Calculated properties

Crystal	Case	Method	Remark	Energy relative to the perovskite phase [meV per formula unit]
NdInO3 in the ilmenite (FeTiO3-type) structure	at equilibrium lattice parameters	PBEsol	not checked against measurements; the ilmenite-type cell's phonons weren't tested	380.4
CdTiO3 in the ilmenite (FeTiO3-type) structure	at equilibrium lattice parameters	PBEsol	not checked against measurements; the ilmenite-type cell's phonons weren't tested	-141.2
NdScO3 in the ilmenite (FeTiO3-type) structure	at equilibrium lattice parameters	r²SCAN+rVV10	not checked against measurements; the ilmenite-type cell's phonons weren't tested	661.4
defect-pyrochlore BaTiO3	stress-free	r²SCAN+rVV10	not checked against measurements; the defect-pyrochlore cell is probably only metastable; the defect-pyrochlore cell's phonons weren't tested	1857.4